First-principles data

Formula	Symmetry	Case	Functional	Remark	Lattice thermal conductivity at room temperature for a defect concentration of 1 × 10¹⁷ cm⁻³ [W m-1 K-1]	Phonon heat conductivity for 1 × 10¹⁸ defects per cubic centimetre at room temperature [W m-1 K-1]	κph (T = 300 K, n_def = 1 × 10¹⁹ cm⁻³) [W m-1 K-1]	Lattice thermal conductivity at room temperature for a defect concentration of 1 × 10²⁰ cm⁻³ [W m-1 K-1]	Lattice thermal conductivity (LTC) with 1 × 10^21 defects/cm^3 at room temperature [W m-1 K-1]
IGZO	#160	vanadium replacing indium, modeled as ordered, net charge +2 per defect, ignoring phonon scattering by free carriers, mean over all directions	r2SCAN + T-matrix and Boltzmann transport	this method missed its lab check on dopants that give free carriers; the defect's scattering is probably a little low; the change in the bonds probably reaches beyond the atoms calculated; the real, disordered material conducts heat much less well	24.8	24.6	23.7	18.7	10.0